Calculated properties

Within rev-vdW-DF2//r2SCAN+rVV10, PH3 on AlN(10-10) with OH on all top Al sites and H on all top N sites, one per site (molecular adsorption, coverage 1.08 nm⁻²) (remark: not checked against measurements; the surface is metastable, as it has a lower form) is found to have an adsorption energy (negative if bound) of -0.26 eV.
The reaction H2(g) + Cl* → H* + HCl(g) (exchange with a surface group; the molecule's H atom bonds to the surface group's Cl atom, and the rest of the molecule stays on the surface) at a surface In atom on otherwise adsorbate-free InP(110) surface (H bonded to a neighbouring P, A = 1.47 nm² per cell) was studied in r2SCAN+rVV10 (remark: that state lies past the path's highest saddle), where its ZPE contribution to the adsorption energy of the precursor state before reaction equals 0.07 eV.
the aqueous half-reaction [Mn(NH3)5(H2O)]³⁺ + e⁻ ⇌ [Mn(NH3)5(H2O)]²⁺ was studied in LC-ωPBE-D3(BJ)/SMD//B3LYP-D4 with no outer waters and a literature proton hydration energy (remark: the same calculation in ωB97M-V/SMD missed its lab check; the method's mean absolute error on like measurements is 0.44 V), where its standard reduction potential vs. SHE equals 0.98 V.
An Y dopant on a W site (Y(W)) in tetragonal WSi2 (tungsten disilicide) (space group #139) was studied in r2SCAN meta-GGA (remark: not checked against measurements; may not be converged with the cell's size), where its defect formation energy of dissolved Y, chemical potentials fixed by bulk Y and bulk W equals 3.08 eV.
An interstitial B atom (B(i)) in tetragonal Ta4N5 (space group #87) (lowest-energy site, B coordinated by 3 N, B from B2H6 with H2 released) was studied in r2SCAN meta-GGA (remark: not checked against measurements), where its solution energy E_sol excluding zero-point energy equals 3.05 eV and its solution energy E_sol including zero-point energy equals 2.76 eV.
the fcc Ir Σ3(112)[1-10] symmetric tilt GB with Ag solute (occupying Ir lattice sites, 2.76 solutes per nm²) was studied in LAK + Landauer transport (remark: the same calculation in r2SCAN missed its lab check on pure metals' clean boundaries; may not be converged), where its ΔγGB (specific resistance change from the clean GB) equals 0.082 fΩ m², its AR equals 0.685 fΩ m², its 1 − T̄ (T̄ = mean electron transmission probability) equals 57.4 % and its areal Landauer conductance equals 0.8381 ×10¹⁵ S/m².
Within ωB97M-V/C-PCM//B3LYP-D4, the aqueous cleavage of the Si-N bond of SiF3-NHSiH3 (a cluster model of silicon nitride) by water (6 further explicit waters, in pure water, associative path) (remark: this method missed its lab check) is found to have a ΔGRC relative to isolated reactants (T = 25 °C) of 28.5 kJ mol⁻¹, a Gibbs energy change from the separated reactants to the first intermediate (adduct) at 25 °C of 14.9 kJ mol⁻¹, a Gibbs energy ΔG of transition state 2 (transfer of hydrogen) relative to the infinitely separated reactants at 25 °C of 13.8 kJ mol⁻¹, a free energy of intermediate 2 (an adduct) with respect to the isolated reactants at 25 °C of -15.7 kJ mol⁻¹ and a Gibbs free energy change from the separated reactants to the product complex at 25 °C of -39.5 kJ mol⁻¹.
Within r2SCAN on HSE06 geometries, Cl on O's site next to Y on Al's site in α-Al2O3 (space group R-3c) (charge +2, spin 1/2, about C1 symmetry, nucleus: Al with 5 O at 1.78 to 2.02 Å, 2.37 Å from the atom with the most spin) (remark: the isotropic part lacks core polarization) is found to have a ²⁷Al isotropic hyperfine coupling constant of -12.2 MHz and an axial part b of the aluminum-27 hyperfine interaction (A∥ = A_iso + 2b) of 0.44 MHz.
An O atom (bonded to 1 Ga and 2 Zn; 2.67 Å from the defect) at an O vacancy (charge 0; the missing O was bonded to 2 Ga and 1 Zn; nearest metals Ga at 1.3 Å, Ga at 1.5 Å, Zn at 2.6 Å, Zn at 3.1 Å and Zn at 3.1 Å) in amorphous Ga-Zn oxide (Ga:Zn = 1:5) was studied in LAK on r2SCAN geometries (remark: such values missed their lab check; a learned potential made the glass), where its ¹⁷O QCC (C_Q) equals 2.11 MHz.
Within r2SCAN+rVV10, the etch step (*NH)Si(CH3)3 + H2O(g) → *NH2 + Si(CH3)3(OH)(g) (H2O breaking the last Si-N back bond) on α-cristobalite SiO2(101) slab terminated by 4.9 single Si–OH groups per nm² of surface (lateral cell size: 1.63 nm²) (remark: this method missed its lab check on barriers; a lower path may exist) is found to have an activation energy Ea with respect to the adsorbed reactant state of 1.22 eV, a ΔE‡ measured from the separated reactants of 0.48 eV and an Ea,rev (from adsorbed products) of 1.09 eV.
Within RPBE, an ordered alloy with Ag substituting for 1 of 16 W atoms in W (tungsten) (space group #229) (W15Ag (Pm-3m), neutral cell, [100] uniaxial tension with lateral and shear stresses relaxed) (remark: not checked against measurements; earlier instabilities weren't tested) is found to have a theoretical tensile strength, taken at the first true-stress peak of 20.0 GPa, an ε_eng at peak tensile stress of 15 % and a Δσ_ideal/σ_ideal(pure host) of -27.1 %.
Within r2SCAN on HSE06 geometries, a defect pair of a Li dopant on a Ga site and an O monovacancy (Li(Ga)–V(O)) in beta-gallium oxide (charge +2, spin 1, on the Ga site with 4 O at a mean 1.84 Å and the O site with 3 Ga at a mean 1.91 Å, about Cs symmetry, nucleus: O with 3 Ga at 1.86 to 2.02 Å, 2.5 Å from the atom with the most spin, mean of 2 alike) is found to have a ¹⁷O quadrupolar coupling constant CQ of 2.06 MHz and a Voronoi spin population of the atom of 0.187 electrons.
Within HSE06 on r2SCAN geometries, crystalline Si3Ge (P-4m2) with 7.5×10²⁰ cm⁻³ of O impurities at 2.08% Si-site occupancy (long-range-ordered alloy, q = 0 dopant with periodic images, nearest neighbors 2 Si and 2 Ge, r2SCAN lattice of the undoped host, site point group mm2, no SOC) (remark: not checked against measurements) is found to have a calculated band gap Eg of the undoped host of 0.907 eV and a calculated doped-supercell band gap (filled to empty bands, sampled k-points) of 0.541 eV.
Within ωB97M-V//ωB97X-D3(BJ), the gas-phase ion-pair formation e⁻ + GaMe2(hmds) → GaMe(hmds)⁺ + CH3⁻ + e⁻ (hmds: bis(trimethylsilyl)amido) (remark: not checked against measurements) is found to have a thermochemical threshold at 0 K of 8.63 eV.
RuCl2(CO)3* → RuCl(CO)3* + Cl* on Ru/Si-terminated CsCl-type RuSi(110) with 4.1 I/nm² preadsorbed (periodic surface cell of 0.97 square nanometres) was studied in rev-vdW-DF2, where its TS Ru···Cl distance (bond cleavage) equals 4.04 angstrom, its modulus of the imaginary harmonic frequency of the transition structure on a rigid slab equals 28 cm^-1, its net charge on the adsorbate at the saddle point (Bader partitioning) equals -0.57 e and its zero-point energy correction to the forward activation energy equals -0.04 eV.
An Y dopant on a Si site (Y(Si)) in orthorhombic Si2CN4 (silicon carbodiimide nitride) (space group #41) (for atomic reservoirs at Δμ(Y) = -5.13 eV and Δμ(Si) = -2.98 eV, zero being the pure element) was studied in r2SCAN with HSE06 band edges (remark: the host itself is unstable; the chemical potentials are unsure; not converged with the cell's size; an unsure finite-size correction; not checked against measurements), where its formation energy at the VBM for charge state +3 equals 2.17 eV.
a Si dangling bond (backed by three O) near the interface of SiO2 on Si(001) (model 4) (3.3 Å into the amorphous SiO2 from interface 1, total charge +1, reaction: Si-H + H on an anion → bare Si + H2) was studied in HSE06 hybrid DFT (remark: one path at one site in one model; this method missed its lab check), where its activation barrier in the forward direction equals 1.04 eV, its Ea,rev equals 0.23 eV and its reaction energy, ΔE equals 0.81 eV.
Within HSE06 hybrid DFT, substitutional Ga on an Si site near the amorphous SiO2/amorphous InGaZnO4 interface (distance to interface 1 = 1.3 Å, in a-SiO2, O coordination number 4) (remark: one site in one model; involves a charge at which the stack's own anions bond to each other; this method missed its lab check; includes rebonding) is found to have an offset ΔQ of the potential energy minima in the configuration coordinate diagram, +1/-1 of 17.3 amu^½ Å.
Within optB88-vdW on rev-vdW-DF2 geometries, an ordered monolayer of the aminosilane C12H29NSi (O-H* + R-SiMe2(NMe2) → O-SiMe2R* + HNMe2, R = octyl) on hydroxylated rutile SnO2(110), with 4.7 terminal OH and 4.7 bridging OH per nm² (remark: not checked against measurements; sensitive to the slab's thickness; a small difference, which magnifies errors) is found to have a reaction energy per additional molecule as coverage goes from 2.33 to 3.11 nm⁻² (negative if favourable) of 0.5 eV.
A defect pair of a Mg dopant on a Zn site and an O monovacancy (Mg(Zn)–V(O)) in B4 zinc oxide (total spin moment of 0 μB in the +2 charge state and 1 μB in the +1 charge state) was studied in r2SCAN meta-GGA (remark: one charge is never the lowest (negative U); the pair isn't bound at some charges; such barriers missed their lab check, and real ones can be far lower), where its classical barrier for hole capture at charge state +1 (configuration-coordinate diagram) equals 0.00 eV.
Within binary-encounter-Bethe (BEB) theory on G0W0 levels//ωB97X-D3(BJ), gaseous Ru(OMe) (name: methoxoruthenium) (remark: not checked against measurements) is found to have an electron-impact total ionization cross section (TICS) at 8 eV of 0.168 Å², an electron-impact total ionization cross section (TICS) at 10 eV of 1.02 Å², an electron-impact total ionization cross section (TICS) at 12 eV of 2.23 Å², an electron-impact total ionization cross section (TICS) at 15 eV of 3.98 Å², an electron-impact total ionization cross section (TICS) at 20 eV of 6.73 Å² and an electron-impact total ionization cross section (TICS) at 30 eV of 10.2 Å².
One He atom in amorphous GeO2 (at one cell's lowest site, centred 3.1 Å from the nearest atom of the undisturbed glass, closest contact He to O 3.09 Å) was studied in PBE0-D3(BJ) on r2SCAN+rVV10 geometries (remark: not checked against measurements; a learned potential made the glass), where its solution energy (relative to the free gas, negative if bound) equals -0.03 eV.
Within r2SCAN+rVV10, a surface Cu atom (bonded to H and 9 Cu, and to Si of the adsorbate; 0.1 Å above the adsorbate-free surface's top heavy atom) beside reacted SiH2Br2 (split into BrH2Si (on Cu) and Br (on Cu)) on pristine Cu(111) (surface concentration Γ = 1.14 nm⁻²) (remark: other products may be lower) is found to have a Cu–H bond length of 1.79 angstrom, a lower end of the Cu–Cu bond-length range of 2.47 angstrom, a largest bonded Cu–Cu distance of 2.61 angstrom and a length of the Cu-Si bond to the adsorbed species of 2.36 angstrom.
An O atom (bonded to 3 Zn; 2.97 Å from the defect) at an O vacancy with one H 4.0 Å away (charge -1; as H on metal; the missing O was bonded to 2 Ga and 2 Zn; the metals nearest to the vacant site are Ga at 1.3 Å, Zn at 1.8 Å, Zn at 2.0 Å, Zn at 3.1 Å and Ga at 3.6 Å) in amorphous In-Ga-Zn oxide (In:Ga:Zn = 1:3:6) was studied in r2SCAN meta-GGA (remark: such values missed their lab check; a learned potential made the glass; metals trap two of the electrons, and in HSE06 such forms are almost never as stable as charge +1; includes a lasting rearrangement of the glass), where its ¹⁷O QCC (C_Q) equals 4.26 MHz and its quadrupolar asymmetry parameter ηQ equals 0.47.